Computed values

LDA gives tetragonal MgHgBr₄ [P4̄m2, No. 115] a theoretical band gap of 1.8 eV. PBEsol predicts that γ-Ge₃N₄ has a theoretical band gap of 2.1 eV. PBE predicts that orthorhombic VNbO₄ [Pmma, No. 51] has a density of states within about 0.4 eV of the Fermi level of 0.412 states/eV per atom, a spin polarisation near the Fermi level of 51.19 % and a largest spin moment on one atom of 1.079 μB. r2SCAN gives ilmenite-type LiAsO₃ a static dielectric constant of 10.